Computed values

reaction 3 Ni(Me-amd)2(g) + SiHCl3(g) → Ni3Si(s) + 6 CH3NCCH2(g) + 6 HCN(g) + 8 H2(g) + 3 HCl(g), Me-amd: N,N'-dimethylacetamidinate / ωB97M-V with measured sublimation enthalpies and rev-vdW-DF2's formation energy of the solid (remark: this method missed its lab check) / ΔH(298 K) of reaction: 15.68 eV
the reaction ScCp2Cl(g) + 5 Al(CH3)3(g) + 1/2 H2(g) → Al3Sc(s) + AlCp(g) + AlCl(g) + CpH(g) + 15 CH3(g) / ωB97M-V with measured sublimation enthalpies and rev-vdW-DF2's formation energy of the solid (remark: this method missed its lab check) / ΔH(298 K) of reaction: 29.88 eV
reaction Ir(EtCp)(cod)(g) + 30 HCOOH(g) → Ir(s) + 45 CO(g) + 51/2 H2(g) + 15 H2O(g), cod: 1,5-cyclooctadiene / ωB97M(2) with measured sublimation enthalpies (remark: the same calculation in ωB97M-V missed its lab check) / ΔH(298 K) of reaction: 28.65 eV
reaction NiCp2(g) + 5 H2(g) → Ni(s) + 5 C2H4(g) / CCSD(T) with measured sublimation enthalpies / ΔH(298 K) of reaction: -0.27 eV
reaction TiI4(g) + 7/3 SiH3CH3(g) → TiSi(s) + 4/3 SiI3CH3(g) + 3 H2(g) + CH4(g) / ωB97M(2) with measured sublimation enthalpies and rev-vdW-DF2's formation energy of the solid (remark: the same calculation in ωB97M-V missed its lab check) / ΔH(298 K) of reaction: -0.67 eV
Mo(N(CH₃)₂)4(g) + 2SiH₃CH₃(g) = MoSi₂(s) + 4CH₃NCH₂(g) + 4H₂(g) + 2CH₄(g) / CCSD(T) with measured sublimation enthalpies and rev-vdW-DF2's formation energy of the solid / ΔH(298 K) of reaction: -0.41 eV
reaction W(C6H6)2(g) + 12 O3(g) → W(s) + C6H6(g) + 6 CO2(g) + 3 H2(g) + 12 O2(g) / ωB97M(2) with measured sublimation enthalpies (remark: the same calculation in ωB97M-V missed its lab check) / ΔH(298 K) of reaction: -48.83 eV
reaction Ni(Me-amd)2(g) + 4 SiH3Cl(g) → NiSi2(s) + 2 CH3NC(CH3)NCH2(g) + 2 SiCl2(g) + 7 H2(g), Me-amd: N,N'-dimethylacetamidinate / ωB97M(2) with measured sublimation enthalpies and rev-vdW-DF2's formation energy of the solid (remark: the same calculation in ωB97M-V missed its lab check) / ΔH(298 K) of reaction: 3.78 eV
reaction Cu(hfac)(cod)(g) + 1/2 [AlCl3]2(g) + 10 H2(g) → CuAl(s) + cod(g) + CH3CCH(g) + C2H4(g) + 3 HCl(g) + 2 H2O(g) + 6 HF(g), cod: 1,5-cyclooctadiene, hfac: hexafluoroacetylacetonate / ωB97M-V with measured sublimation enthalpies and rev-vdW-DF2's formation energy of the solid (remark: this method missed its lab check) / ΔH(298 K) of reaction: 0.84 eV
reaction Ti(C6H6)2(g) + 6 Al(CH3)2Cl(g) + 9/2 H2(g) → Al3Ti(s) + 3 Al(CH3)Cl2(g) + 2 C6H6(g) + 9 CH4(g) / ωB97M(2) with measured sublimation enthalpies and rev-vdW-DF2's formation energy of the solid (remark: the same calculation in ωB97M-V missed its lab check) / ΔH(298 K) of reaction: -6.26 eV
the reaction Pt(CH3)2(CO)2(g) + 1/3 H2(g) → Pt(s) + 1/3 C2H4(g) + 2 CO(g) + 4/3 CH4(g) / ωB97M(2) with measured sublimation enthalpies (remark: the same calculation in ωB97M-V missed its lab check) / ΔH(298 K) of reaction: -0.59 eV
reaction 1/4 [Al(N(CH3)2)3]2(g) + Cu(P(CH3)3)Cp(g) → Cu(s) + 1/2 Al(N(CH3)2)2Cp(g) + 1/2 CpH(g) + P(CH3)3(g) + 1/2 CH3NCH2(g) / ωB97M-V with measured sublimation enthalpies (remark: this method missed its lab check) / ΔH(298 K) of reaction: 0.89 eV
the reaction Sc(MeCp)3(g) + SiHCl3(g) → ScSi(s) + 3 cyclo[C(CH2)CHCHCHCH](g) + 1/2 H2(g) + 3 HCl(g) / CCSD(T) with measured sublimation enthalpies and rev-vdW-DF2's formation energy of the solid / ΔH(298 K) of reaction: 7.65 eV
CoH(PF₃)₄(g) + 2 O₂(g) → Co(s) + 4 POF₃(g) + (1/2) H₂(g) / ωB97M-V with measured sublimation enthalpies (remark: this method missed its lab check) / ΔH(298 K) of reaction: -10.75 eV
reaction Ni(iPr-dad)2(g) + 1/2 [Al(N(CH3)2)3]2(g) → NiAl(s) + 2 iPr-dad(g) + 3/2 HN(CH3)2(g) + 3/2 CH3NCH2(g), iPr-dad: 1,4-diisopropyl-1,4-diazabutadiene / ωB97M(2) with measured sublimation enthalpies and rev-vdW-DF2's formation energy of the solid (remark: the same calculation in ωB97M-V missed its lab check) / ΔH(298 K) of reaction: 2.87 eV
reaction 6 AlH3(N(CH3)3)(g) + RuO4(g) → RuAl6(s) + 6 N(CH3)3(g) + 5 H2(g) + 4 H2O(g) / ωB97M(2) with measured sublimation enthalpies and rev-vdW-DF2's formation energy of the solid (remark: the same calculation in ωB97M-V missed its lab check) / ΔH(298 K) of reaction: -8.48 eV